DFT results

We ran PBE on Be₅Ni₂Co (P4/mmm) (remark: metallic, and in good metals electrons carry most of the heat) and found that its Debye sound velocity is 5.03 km s⁻¹, its maximum sound velocity over all directions is 8.40 km s⁻¹, its minimum sound velocity over all directions is 3.33 km s⁻¹, its acoustic impedance Z (polycrystal) is 41.4 MRayl and its minimum lattice thermal conductivity at 300 K (Cahill model) is 1.62 W m⁻¹ K⁻¹.

When BaMg2As2 (I4/mmm) is calculated with r2SCAN+rVV10, the Debye sound velocity is 2.58 km s⁻¹, the maximum sound velocity over all directions is 5.00 km s⁻¹, the minimum sound velocity over all directions is 1.79 km s⁻¹, the acoustic impedance Z (polycrystal) is 18.6 MRayl and the minimum lattice thermal conductivity at 300 K (Cahill model) is 0.55 W m⁻¹ K⁻¹.

When L12 TiCo3 (Pm-3m) is calculated with PBEsol (remark: metallic, and in good metals electrons carry most of the heat), the Debye sound velocity is 4.01 km s⁻¹, the maximum sound velocity over all directions is 7.38 km s⁻¹, the minimum sound velocity over all directions is 2.71 km s⁻¹, the acoustic impedance Z (polycrystal) is 57.4 MRayl and the minimum lattice thermal conductivity at 300 K (Cahill model) is 1.28 W m⁻¹ K⁻¹.

We ran r2SCAN on U₃CS₂ (P3̄m1) (remark: metallic, and in good metals electrons carry most of the heat) and found that its Debye sound velocity is 2.57 km s⁻¹, its maximum sound velocity over all directions is 4.64 km s⁻¹, its minimum sound velocity over all directions is 1.98 km s⁻¹, its acoustic impedance Z (polycrystal) is 46.1 MRayl and its minimum lattice thermal conductivity at 300 K (Cahill model) is 0.64 W m⁻¹ K⁻¹.